Calculated properties

Task: estimate the r2SCAN+rVV10 result for a T-phase (P42/nmc) Hf0.5Zr0.5O2 (100) film with 10 layers of metal ions and vacuum on both sides (indexed on a 3.6 × 3.6 × 5.2 Å cell, Hf and Zr in alternate planes, bare) (remark: not checked against measurements; it may have no barrier to the lower form; only metastable).
Answer: interlayer spacing between cation layers 1 and 2 (numbered from the surface, averaged over both faces) 1.498 angstrom, interlayer spacing between cation layers 2 and 3 (numbered from the surface, averaged over both faces) 1.964 angstrom, interlayer spacing between cation layers 3 and 4 (numbered from the surface, averaged over both faces) 1.750 angstrom, interlayer spacing between cation layers 4 and 5 (numbered from the surface, averaged over both faces) 1.809 angstrom and interlayer spacing between cation layers 5 and 6 (numbered from the surface, averaged over both faces) 1.790 angstrom